Simulation summary

| Formula | Space group | Functional | Remark | B/G | Longitudinal wave velocity [km s⁻¹] | Shear wave velocity [km s⁻¹] | Mean sound speed [km s⁻¹] | Debye temperature (ΘD) [K] | Minimum phonon thermal conductivity [W/m-K] |
|---|---|---|---|---|---|---|---|---|---|
| La2In3Sn3 | Pmmm | r2SCAN meta-GGA | metallic, and in good metals electrons carry most of the heat | 2.20 | 3.52 | 1.87 | 2.09 | 206 | 0.44 |
| BaMg2Hf2O7 | I4/mmm | r2SCAN meta-GGA | - | 1.59 | 6.47 | 3.78 | 4.20 | 536 | 1.4 |
| LaTmO3 | Pnma | r2SCAN meta-GGA | - | 2.11 | 5.63 | 3.04 | 3.39 | 412 | 1.1 |
| Sc2CuAl8 | P4/mmm | r2SCAN meta-GGA | metallic, and in good metals electrons carry most of the heat | 1.56 | 7.26 | 4.27 | 4.73 | 551 | 1.3 |
| Ti6Ga2O | Fm-3m | r2SCAN meta-GGA | - | 2.42 | 6.39 | 3.30 | 3.69 | 449 | 1.2 |
| Lu2CoGe2 | C2/m | r2SCAN meta-GGA | metallic, and in good metals electrons carry most of the heat | 1.56 | 4.36 | 2.56 | 2.84 | 321 | 0.76 |
| La2ZrRh4Ge3 | P-4m2 | r2SCAN meta-GGA | metallic, and in good metals electrons carry most of the heat | 3.12 | 4.74 | 2.25 | 2.53 | 281 | 0.72 |
| Ti4PTe5 | C2/m | r2SCAN meta-GGA | metallic, and in good metals electrons carry most of the heat | 1.45 | 4.14 | 2.48 | 2.74 | 284 | 0.61 |
| pyrochlore Tm2V2O7 | - | r2SCAN+U | - | 2.10 | 6.91 | 3.73 | 4.16 | 556 | 1.6 |
| C9H9N3O4 | P-1 | r2SCAN+rVV10 | - | 2.46 | 3.95 | 2.03 | 2.27 | 320 | 0.99 |
| Y4PtZn | F-43m | r2SCAN meta-GGA | metallic, and in good metals electrons carry most of the heat | 2.26 | 3.87 | 2.04 | 2.28 | 230 | 0.51 |
| Y3ScO6 | Ia-3 | r2SCAN meta-GGA | - | 2.21 | 7.17 | 3.81 | 4.25 | 523 | 1.4 |
| Y2O2(CO3) | Ama2 | r2SCAN meta-GGA | - | 2.46 | 6.80 | 3.49 | 3.91 | 506 | 1.5 |
| La6YSe8 | Fm-3m | r2SCAN+rVV10 | metallic, and in good metals electrons carry most of the heat | 1.92 | 4.35 | 2.41 | 2.68 | 259 | 0.54 |
| Mg5Ru | C2/m | r2SCAN meta-GGA | metallic, and in good metals electrons carry most of the heat | 1.49 | 5.60 | 3.33 | 3.69 | 409 | 0.95 |
| Fe2SbSe3 | Pm | r2SCAN meta-GGA | metallic, and in good metals electrons carry most of the heat | 1.41 | 3.94 | 2.38 | 2.63 | 287 | 0.65 |